formula  system  functional  remark  distance from 5-fold coordinated tin to the nearest selenium atom [angstrom]  maximum Sn–Se bond length for Sn with coordination number 5 [angstrom]
two-dimensional SnSe monolayer with the SnS-type lattice  biaxial strain: +1%, starting geometry for relaxation: polar  r2SCAN+rVV10  not checked against measurements  2.69  3.41